Computed values

Task: estimate the B3LYP-D4/C-PCM result for the first intermediate formed when water, aided by NH3, cleaves the Si-N bond of the silicon nitride model cluster Si(NHSiH3)F2-NHSiH3 in aqueous solution (3 further explicit waters, etchant at 1 mol/L, associative path; at this point: adduct).
Answer: Si–N(leaving group) distance 1.734 Å, interatomic distance between Si and O in the new bond 1.711 Å and angle between the newly formed bond and the leaving-group bond 118 deg

Task: estimate the B3LYP-D4/C-PCM result for the SiCN model cluster SiF3-NHCH3 at the third transition state of its silicon–nitrogen bond cleavage by H3PO4 in aqueous medium (3 further explicit waters, etchant at 1 mol/L, associative path; at this point: Si-O forms).
Answer: Si–N(leaving group) distance 1.927 Å, magnitude of the unstable-mode frequency 84 cm-1, r(Si–O, forming) 2.998 Å and angle of the bond being formed to the leaving-group bond 91 deg